[transition-state theory on RPBE with rev-vdW-DF2's prefactor] a single B adatom on bare θ-TaN(0001), ending in Ta (remark: the same calculation in r2SCAN+rVV10 missed its lab check on barriers): jump rate per path along the easiest diffusion direction at 25 °C = 83 s⁻¹, jump rate per path along the easiest diffusion direction at 100 °C = 14000 s⁻¹, jump rate per path along the easiest diffusion direction at 250 °C = 5.1e+06 s⁻¹, jump rate per path along the easiest diffusion direction at 400 °C = 1.3e+08 s⁻¹
[DFT (LDA)] rutile phase of TiO2, (111) epilayer with -0.5% strain along both in-plane directions, space group C2/m, axes as in undistorted rutile, ordered a ≤ b (remark: the same calculation in r2SCAN+rVV10 missed its lab check; r2SCAN+rVV10 missed a lab check of how strain shifts anatase's soft mode; undoped rutile TiO2 comes out much too soft): soft TO mode frequency for E ∥ a = 127 cm-1, soft phonon frequency for polarization along b = 127 cm-1, soft phonon frequency for polarization along c = 127 cm-1, Δε_soft/ε_ion along a = 0.44, proportion of the ionic dielectric response along b arising from the soft phonon = 0.44, soft-mode fraction of the ionic dielectric constant along c = 0.20
[detailed balance with unit sticking on rev-vdW-DF2] SiBr3CH3 adsorbed on the Mo(110) surface (remark: this method missed its lab check on binding energies): log10(k_d/s⁻¹) for desorption at 200 °C = 6.2, log10(k_d/s⁻¹) for desorption at 300 °C = 7.9, log10(k_d/s⁻¹) for desorption at 400 °C = 9.1
[optB88-vdW//rev-vdW-DF2] *C2H4 + *O → *CH2CH + *OH on Ir(111) (remark: not checked against measurements): energy change of the surface reaction, each species adsorbed on its own = 0.17 eV
[ωB97M-V//r2SCAN+rVV10] amorphous Si3N4 with 4.3 NH2 and 4.3 NH per nm², reaction N-H* + Hf(NMe2)4 → N-Hf(NMe2)3* + HNMe2 (Hf(NMe2)4 = tetrakis(dimethylamido)hafnium), 1.16 nm² cell (remark: not checked against measurements; includes a surface proton's move; its edge-sharing tetrahedra may be unusually reactive; one patch of a glass that a learned potential made; the slab has a lower form): reaction energy from the separated reactants to the adsorbed products = -1.12 eV, overall energy change of reaction from isolated reactants to isolated products = -0.39 eV, overall energy change from isolated reactants to isolated products (with annealing of the surface) = -1.27 eV, ΔE_des (gaseous product) = 0.73 eV
[transition-state theory on ωB97M-V//r2SCAN+rVV10] hydroxylated monoclinic ZrO2(001), with 7.5 bridging OH per nm², etch step *Zr + *OH + HF(g) → *Zr-F + H2O(g) (HF turning OH into H2O), 1.07 nm² supercell (remark: not checked against measurements; the products lie above the transition state): log10 of the reaction rate per free site (s⁻¹) from the gas at 1 Torr and 600 °C = 4.3
[DD-PBE0 + transition-state theory with r2SCAN prefactors] interstitial H in a-InGaZnO4 at a reduced density of 5.53 g/cm³, N = 168 atoms, sample 8 (remark: a learned potential made the glass; the activation energy is too high, to judge by measurements): activation energy of the defect diffusion coefficient, charge +1, 100–400 °C = 1.46 eV, log10 of the pre-exponential factor of the diffusion coefficient in cm²/s, q = +1, from 100 to 400 °C = -0.8
[a collision-limit estimate on CCSD(T)//PBE0-D3(BJ)] gas-phase reaction PCl2Br → PCl2 + Br (remark: not checked against measurements): common logarithm of an upper bound on the high-pressure-limit rate constant in s⁻¹ at 200 °C = -11.1, common logarithm of an upper bound on the high-pressure-limit rate constant in s⁻¹ at 300 °C = -6.3, common logarithm of an upper bound on the high-pressure-limit rate constant in s⁻¹ at 400 °C = -3.0
[DD-r2SCAN] zinc-blende gallium(III) phosphide (#216), complex of silicon at the gallium position and a phosphorus monovacancy (Si_Ga–V_P), most stable geometry for each charge state (remark: the pair may not be bound; not checked against measurements): Ω_rel for q = +2 with E_F at the valence-band maximum = 1.7 Å3, relaxation volume at charge +2, Fermi level at the bottom of the conduction band = -4.0 Å3, dE_f/dε_∥ ((001) biaxial strain, tension positive, charge state +2, E_F = E_VBM) = -11 meV/%, rate of change of the formation energy with uniaxial-stress tensile strain along [110], q = +2, Fermi energy at the valence band edge, lowest value over orientations = -8 meV/%, strain coefficient of the formation energy (tension positive) for uniaxial loading along [110] with free lateral relaxation, most positive over orientations, charge +2, Fermi level at E_V = -2 meV/%
[ωB97M-V//r2SCAN+rVV10] ZnF2 surface with (110) orientation, reaction Zn(Me2amd)* + F* → Zn vacancy + ZnF(Me2amd)(g) (Me2amd = N,N'-dimethylacetamidinate) at a top Zn atom (originally bonded to 5 F), 1.65 nm² supercell (remark: not checked against measurements): desorption energy (E_des) of the etch product = 3.97 eV
[ωB97M-V//r2SCAN+rVV10] POCl3 adsorbed on hydroxylated α-Al2O3(0001), with 15.3 bridging OH per nm², coverage 0.73 per nm², intact (remark: not checked against measurements): adsorption energy E_ads (negative = exothermic) = -0.61 eV
[PBEsol ΔSCF on r2SCAN+rVV10 geometries] clean (110)-oriented RuAl surface, C atom (bonded to 3 H and C; one of 4 alike) of intact adsorbed SiH3(NiPr2), adsorption density 1.00 nm⁻² (remark: not checked against measurements; at best metastable, as a reacted form is lower; the hole is probably overscreened in this small cell): C 1s binding energy shift with respect to C bound to 3 H and another C in gaseous SiH3(NiPr2) (adsorbate-free surface's work function added) = -0.63 eV
[r2SCAN on HSE06 geometries] α-quartz SiO2 (P3221), Sn on Si's site next to a vacancy of O, charge +1, spin 1/2, about C1 symmetry, nucleus: O with 2 Si at 1.62 to 1.63 Å, 3.35 Å from the atom with the most spin (remark: this charge is never the stable one; in a test radical the isotropic part was over 25% off the all-electron value): isotropic hyperfine interaction with the oxygen-17 nucleus = -7.57 MHz, electron–nuclear dipolar coupling constant T for ¹⁷O (A∥ = A_iso + 2T) = -1.63 MHz
[B3LYP-D4/C-PCM] second transition state in the aqueous cleavage of the B-F bond of [B(OH)F2-F]⁻ by OH⁻, 3 further explicit waters, etchant at 1 mol/L, dissociative path; at this point: B-O forms (remark: continuum solvation is poor at so high a charge): distance between the central B and the leaving F = 3.799 Å, absolute value of the imaginary frequency = 200 cm-1, length of the partially formed B-O bond = 2.012 Å, attack angle relative to the bond to the leaving group = 38 °
[CCSD(T) with measured sublimation enthalpies] reaction Ru(CH3)Cp(CO)2(g) + 6 NH3(g) → Ru(s) + 6 HCN(g) + 2 CO(g) + 10 H2(g): ΔH_298K for the reaction = 10.82 eV
[r2SCAN-D4/SMD//B3LYP-D4] oxidation of the silicon model compound Si(SiH3)2F–H at the Si–H bond with HO2⁻ in water, 3 additional explicit water molecules, 1 M etchant, stepwise oxidation (remark: this method missed its lab check): Gibbs free energy of the reactant complex relative to the separated reactants at 25 °C = 11.0 kJ mol⁻¹, Gibbs energy of the addition intermediate at 25 °C measured from the isolated reactants = -25.3 kJ mol⁻¹, Gibbs energy at 25 °C of the second activated complex (formation of H–O, scission of Si–H and O–O, transfer of hydrogen) taking the separated reactants as zero = -12.3 kJ mol⁻¹, ΔG(separated reactants → product complex) at 25 °C = -451.0 kJ mol⁻¹
[B2GP-PLYP-D3(BJ)//ωB97X-D3(BJ)] dipolar dissociation (DD) channel e⁻ + CrOCl4 → O⁻ + [CrCl4]⁺ + e⁻ (gas phase) (remark: not checked against measurements; spin-contaminated): thermochemical reaction threshold ΔE(0 K) = 10.55 eV
[PBE0-D3(BJ)/SMD//B3LYP-D4 with no outer waters] aqueous conversion of [CeCl(H2O)7]²⁺ (dodecahedral, doublet) to [CeCl(H2O)8]²⁺ (capped square antiprismatic, doublet), balanced with H2O(l) (remark: not checked against measurements): standard Gibbs free energy change at 25 °C = 0.0 kJ mol⁻¹
[PBEsol on r2SCAN geometries] Ta2C (tantalum hemicarbide) (#164), silver impurity atoms dissolved, element-rich limits at μ_i = μ_i(pure element) or where a vacancy formation energy reaches zero, other compounds neglected (remark: not checked against measurements; a lower, disordered structure isn't counted; this route is in doubt): Q_int (equilibrium, Ta-rich, from the most stable site) = 6.95 eV, Q_int (equilibrium, C-rich, from the most stable site) = 7.95 eV
[PBE0-D3(BJ)//ωB97X-D3(BJ)] the gas-phase dissociative ionization e⁻ + ZrCl3(NCO) → ZrCl2(NCO)⁺ + Cl + 2 e⁻ (remark: not checked against measurements): thermochemical reaction threshold ΔE(0 K) = 12.50 eV
[r2SCAN-D4//PBE0-D3(BJ)] the gas-phase reaction Al(dmap)Cl2 → Al(CH3)Cl2 + CH3N(CH3)CH2CHO, dmap: 1-dimethylamino-2-propoxide (remark: not checked against measurements): reaction enthalpy at 298 K = 299.7 kJ mol⁻¹
[RPBE on rescaled r2SCAN geometries] CoSi2 (cobalt disilicide) (#225), freestanding 1.84-nm-thick (111)-oriented thin film, 18 atomic layers, Si termination top and bottom, bulk-truncated d_12(Si–Co) = 0.77 Å, ordered O adatoms (8.2 nm⁻²) on the top face only, 300 K, I ∥ [10-1] (remark: not checked against measurements): ballistic conductance per unit width at E − E_F = -0.2 eV = 17.8 G₀/nm, ballistic conductance per unit width at E − E_F = -0.1 eV = 16.7 G₀/nm, ballistic conductance per unit width at E − E_F = +0.1 eV = 16.2 G₀/nm, ballistic conductance per unit width at E − E_F = +0.2 eV = 14.8 G₀/nm
[RPBE on r2SCAN geometries] Au on W's site in amorphous W2N, mean over sites (remark: not checked against measurements; a learned potential made the glass; sites were chosen for an easy hop of the host's atom): binding energy with an adjacent tungsten vacancy, positive when binding is favorable = 0.17 eV
[r2SCAN-D4/SMD//B3LYP-D4] the aqueous cleavage of the Si-O bond of Si(CH3)-O at a corner of the cage Si4O6, whose other corners bear H (a cluster model of a low-k organosilicate) by F⁻, 3 further explicit waters, etchant at 1 mol/L, associative path (remark: this method missed its lab check; the change with temperature is unreliable): base-10 logarithm of the per-bond Eyring rate in s⁻¹ at 80 °C and an etchant concentration of 1 mol L⁻¹ = 5.2
[harmonic transition-state theory on optB88-vdW//rev-vdW-DF2] the reaction SiHCl2* → SiHCl* + Cl* on Cu(111) (remark: the same calculation in rev-vdW-DF2 missed its lab check on barriers): log10 of the forward rate constant in s⁻¹ at 200 °C = 10.2, log10 of the forward rate constant in s⁻¹ at 300 °C = 10.7, log10 of the forward rate constant in s⁻¹ at 400 °C = 11.1, log10(k_rev/s⁻¹) at 300 °C, per site at unit coverages = 10.6
[harmonic transition-state theory on RPBE//rev-vdW-DF2] step Ni(CH3N(CH3)CH2CHN(CH3)CH3)* → Ni* + CH3N(CH3)CH2CHN(CH3)CH3* on the Al/Ni-terminated NiAl(110) surface (remark: the saddle has no imaginary mode on a rigid slab; DFT didn't follow the whole path): log10 of the forward rate constant in s⁻¹ at 200 °C = -3.8, log10 of the forward rate constant in s⁻¹ at 300 °C = -1.0, log10 of the forward rate constant in s⁻¹ at 400 °C = 0.9, log10(k_rev/s⁻¹) at 300 °C, per site at unit coverages = 6.2
[PBE0-D3(BJ)] the gas-phase reaction AsH2(OMe) → AsH2 + OMe: As-L bond length in the reactant (L = leaving ligand, bound through O) = 1.784 Å, total Wiberg-Mayer bond index to the leaving ligand = 0.84, compliance-based force constant of the bond that breaks = 355 N/m, QTAIM charge of the leaving ligand in the reactant = -0.59 e, vertical electronic dissociation energy (unrelaxed fragments) = 285 kJ mol⁻¹
[DFT-HSE06] O vacancy with 2 added F atoms near the amorphous HfO2/amorphous InGa3Zn2O8 interface, 0.1 Å into the a-HfO2 from interface 2 (remark: one site in one model; includes a wider rearrangement of the stack; this method missed its lab check): Fermi level above the amorphous InGa3Zn2O8 VBM at which charge states +2 and 0 have equal formation energy = 1.16 eV
[DFT-r2SCAN] zinc-blende GeSi, platinum at the silicon position (Pt_Si), ordered host, defect in charge state 0 (remark: rough, as its electronic state depends on the k-points): Pt displacement from the ideal lattice site = 0.16 Å
[r2SCAN+rVV10] monoclinic (P21/c) HfO2 with uncompensated vacancies on 3.12% of the O sites, clamped to the polar phase's (001) plane at +2% biaxial strain, in its own lowest orientation, Hf32O62 cell: average Born effective charge of Hf = 5.05 e, average Born effective charge of O = -2.61 e
[HSE06 on r2SCAN geometries] amorphous indium gallium zinc oxide with an atomic ratio of In:Ga:Zn = 5:1:3, O atom (bonded to 3 In; 2.97 Å from the defect) at an O vacancy holding one H (charge +1; as H on metal; the missing O was bonded to 3 In and 1 Zn; nearest metals Zn at 1.8 Å, In at 2.2 Å, In at 2.3 Å, In at 2.5 Å and In at 3.6 Å) (remark: such values missed their lab check; a learned potential made the glass): C_Q(¹⁷O) = 4.51 MHz
[ωB97M-V//ωB97X-D3(BJ)] ionizing collision of an electron with a free InFCl2 molecule producing InCl2 + F⁺ + 2e (remark: not checked against measurements): thermochemical reaction threshold ΔE(0 K) = 21.92 eV